First-principles data

- GeZn₃O₄ [P4/mmm, No. 123], at the lattice parameters of CdZn₃O₄: rev-vdW-DF2 density of states within about 0.2 eV of the Fermi level 0.064 states/eV per atom
- Ta3Nb3Sn2 [Pmm2], +2% uniaxial strain along [100], other dimensions held: GGA-PBEsol density of states within about 0.2 eV of the Fermi level 1.242 states/eV per atom, energy relative to the unstrained cell 6.418 meV/atom, uniaxial stress, positive in tension 5.342 GPa
- BiInO₂Te [I4mm, No. 107]: WC density of states within about 0.2 eV of the Fermi level 0.201 states/eV per atom
- RbSbP2 [Fd-3m], on the lattice of CsSbP2: r²SCAN density of states within about 0.2 eV of the Fermi level 0.933 states/eV per atom
- hcp ruthenium: GGA-PBEsol density of states within about 0.2 eV of the Fermi level 0.785 states/eV per atom, mean Fermi velocity 6.644 10⁵ m/s
- cubic Laves phase ZrV₂: GGA-PBE density of states within about 0.2 eV of the Fermi level 1.854 states/eV per atom
- TiPt₃Si₃Ge [Pm, No. 6]: vdW-DF-cx density of states within about 0.2 eV of the Fermi level 0.561 states/eV per atom
- Nb2CSi [R-3m]: GGA-PBEsol density of states within about 0.2 eV of the Fermi level 0.681 states/eV per atom, mean Fermi velocity 4.832 10⁵ m/s